Computed values

With DFT-HSE06, we obtain for K₂O₅SSe in P1 a mass density of 2.524 g/cm³, a ⟨dNN⟩ of 1.839 Å, a cell parameter a of 5.024 Å, a unit-cell edge length b of 5.354 Å, a c-axis length of 7.247 Å and an average distance from the K site to the atoms in its nearest-neighbour shell of 2.921 Å.

Calculations on Se₆SnTaZr in P3m1 with vdW-DF2 yield a ΔHf of -0.75 eV/atom.

With DFT-HSE06, we obtain for AuCa₂P₂Pt in P6̄m2 (+4.5% biaxial strain in the (001) plane, other dimensions held) a calculated VBM–CBM gap of 0.00 eV.

With rVV10, we obtain for Co₃GaSc₂ in R3̄m a calculated VBM–CBM gap of 0.00 eV.

With PET-OMat-S (machine-learned potential), we obtain for Al2CS in I-42d an incompressibility of 111 GPa.

Calculations on Ta2NbAsP2 in Amm2 (-2% uniaxial strain along [001]) with DFT-PBEsol (remark: without LO-TO splitting) yield a highest-frequency Γ mode without LO–TO splitting of 379 1/cm.

Calculations on Cs₂GeP₂ in Ibam (-3.6% biaxial strain in the (100) plane, other dimensions held) with DFT-PBEsol (remark: without LO-TO splitting) yield a highest-frequency Γ mode without LO–TO splitting of 375 1/cm.

With DFT-PBEsol, we obtain for Ag₂HgS₂Se₂Sn in Fmm2 (-2.4% biaxial strain in the (001) plane) a lowest ω_opt(Γ) (< 0 if imaginary) of 18.74 1/cm.

Calculations on LiSb3O4Br2 in Amm2 (on the lattice of LiSb3O4Cl2) with DD-RSH-CAM yield a calculated VBM–CBM gap of 2.78 eV.

With DFT-r2SCAN, we obtain for Na4Be4AsP3 in Imm2 a mass density of 2.345 g/cm³, a ⟨dNN⟩ of 2.437 Å, a cell parameter a of 3.712 Å, a unit-cell edge length b of 17.55 Å, a c-axis length of 6.430 Å and an average distance d_avg from P to the 3 nearest atoms of 2.133 Å.

Calculations on Al₇As₅P₂ in R3m with DFT-PBEsol yield an elastic constant C13 of 40.26 GPa, an elastic constant C33 of 147.9 GPa, an elastic constant C44 of 36.30 GPa, a ν (Hill average) of 0.271, a Vickers hardness predicted by an empirical model of 6.230 GPa and a longitudinal sound velocity vl (polycrystalline) of 6.255 km s⁻¹.

With DFT-PBEsol, we obtain for As₂CaO₈Pt in C2/m (+2% biaxial strain in the (001) plane) a calculated VBM–CBM gap of 1.40 eV.